Computed values

HSE06 predicts that interstitial Sc in Na3ScF6 (P21/c) has a transition level ε(0/-) measured from the VBM of 8.93 eV and a transition level ε(0/-) measured down from the CBM of 0.40 eV. r2SCAN with HSE06 band edges gives a substitutional N impurity at the O site (NO) in B1 O2 Se1 Y1 (Cmc2_1) (4a site at (0, 0.03, 0.08)) a transition level ε(0/-) measured from the VBM of 0.12 eV and a transition level ε(0/-) measured down from the CBM of 3.16 eV. r2SCAN with HSE06 band edges predicts that a substitutional N impurity at the Se site (NSe) in Na2 Pt1 Se2 (Cmc2_1) (4a site at (0, 0.05, 0.26)) has a transition level ε(+/0) measured from the VBM of 0.17 eV, a transition level ε(+/0) measured down from the CBM of 1.66 eV, a transition level ε(0/-) measured from the VBM of 1.46 eV and a transition level ε(0/-) measured down from the CBM of 0.37 eV. r2SCAN+rVV10 with HSE06 band edges gives Se on In's site in In3AsSe6 (P-1) (site 2i at 0.35 0.64 0.64) a transition level ε(+/-) measured from the VBM of 0.67 eV and a transition level ε(+/-) measured down from the CBM of 0.74 eV.